## La3ZnO in Imma, (101) surface
RPBE results
energy of hydrogen adsorption with the revised Perdew–Burke–Ernzerhof (RPBE) functional: -0.61 eV

## trigonal La2Ga6Al in P-3m1
revTPSS results
E_form: -0.6 eV atom⁻¹